Computed values

Formula; Symmetry; Case; Theory; Remark; Substitution energy [eV]
Zr2AuB2; No. 65; Sc_Zr, substitution level 1/12; HSE06; -; 0.29
Ga3NPAs; No. 8; Sb_As (site 1 of 2), substitution level 1/6; PBEsol; -; 0.99
MgIn2Se4; No. 82; I_Se, substitution level 1/20; optB88-vdW; doubtful: it includes the strain energy of another functional's geometry; 0.70
KAg3ZrSe4; No. 215; Br_Se, substitution level 1/16; HSE06; doubtful: it includes the strain energy of another functional's geometry; 1.35
Cu2CoCrO4; No. 12; Ga_Cr, substitution level 1/4; r2SCAN+rVV10; -; 1.07
Hf2Ti3Al2C3; No. 166; Sc_Ti (3-fold site), substitution level 1/12; r2SCAN; -; 0.41
Ba5Ta4O15; No. 164; In_Ta (3-fold site), substitution level 1/4; r2SCAN; -; 9.36
Ti3CrN4; No. 47; Mn_Ti (site 2 of 2), substitution level 1/12; SevenNet-0 (machine-learned potential); -; 2.83
Ta2Ru; No. 164; Au_Ru, substitution level 1/12; LDA; doubtful: it includes the strain energy of another functional's geometry; 1.49
PtNi3GeSi3; No. 146; Pd_Pt, substitution level 1/4; MACE-MPA-0 (machine-learned potential); -; 0.09
Y5Si3; P63/mcm; Ta substituting for Y (15-fold site), 1 in 20; PBEsol; -; 1.73
InAsS4; I-4; Ru substituting for As, 1 in 5; rSCAN; doubtful: it includes the strain energy of another functional's geometry; 0.58
4H-Ge; No. 194; Te_Ge (site 2 of 2), substitution level 1/72; LDA; doubtful: it includes the strain energy of another functional's geometry; 1.22
ordered WS1.5Te0.5; -; Ta_W (next to 5 S and 1 Te) in a sheet, substitution level 1/12; r2SCAN+rVV10; -; -0.76
Hf3Ti7Ga3Sb3; No. 189; As_Sb, substitution level 1/6; vdW-DF3-opt1; -; -1.10
Ba4IrO6; No. 167; In_Ir, substitution level 1/4; r2SCAN; -; -2.18
Ga2AlPAs2; No. 8; Sb_As, substitution level 1/10; MS1; doubtful: it includes the strain energy of another functional's geometry; 0.79
ordered Hf0.5Ti1.5AlC; No. 156; Nb_Ti (site 3 of 3), substitution level 1/12; rev-vdW-DF2; doubtful: it includes the strain energy of another functional's geometry; 0.22
BaSr2AlO4F; I4/mcm; Ca substituting for Sr, 1 in 8; r2SCAN+D3(BJ)-ATM; -; -0.05
X1-Lu2SiO5; -; W_Lu (site 2 of 2), substitution level 1/8; PBEsol; -; 7.99
AgBi2S3F; No. 11; P_S (6-fold site), substitution level 1/12; PBEsol; -; 1.37
Fe10O11; No. 2; Os_Fe (site 3 of 5), substitution level 1/20; LDA; "not the ground state; doubtful: it includes the strain energy of another functional's geometry"; 2.36
Ba2CuZn; No. 194; Fe_Cu, substitution level 1/8; r2SCAN+rVV10; doubtful; 1.20
Ti3S5Te; No. 156; Sb_Te, substitution level 1/4; vdW-DF-cx; doubtful: it includes the strain energy of another functional's geometry; 0.73
Hf3S3Se2Te; P3m1; Bi substituting for Te, 1 in 4; r2SCAN+D3(BJ); -; 1.53
FrRbMnF5; No. 47; Fe_Mn, substitution level 1/4; r2SCAN; -; 1.09
In2Ga2Al3As7; No. 8; P_As (site 3 of 4), substitution level 1/14; HSE06; doubtful: it includes the strain energy of another functional's geometry; -0.06
Mg3Cd3S5Se; Pm; Al substituting for Mg (site 3 of 3), 1 in 6; r2SCAN; -; 2.38
Au2Sb; P63/mmc; Ga substituting for Sb, 1 in 8; rMS-RPBEl; doubtful: it includes the strain energy of another functional's geometry; -0.28
Ta3B2; No. 127; Na_Ta (12-fold site), substitution level 1/18; BLYP; doubtful: it includes the strain energy of another functional's geometry; 3.42
InAl5P4Sb2; P1; As substituting for P (site 2 of 4), 1 in 12; PBEsol; -; 0.15
ordered Ga0.625Al0.375P0.125As0.875; No. 1; Bi_As (site 6 of 7), substitution level 1/14; LDA; doubtful: it includes the strain energy of another functional's geometry; 1.39